- C4N4Te [P212121, No. 19]: r2SCAN+rVV10 energy of formation 0.52 eV/atom
- Ca3Ni4In2 [C2/m, No. 12]: r²SCAN mean Bader basin volume (Ca) 14.9 Å³, mean Bader basin volume (Ni) 21.2 Å³, mean Bader basin volume (In) 26.8 Å³